{"compound": "β-moly disilicide", "method": "HSE06", "calculated electronic band gap [eV]": 0.52}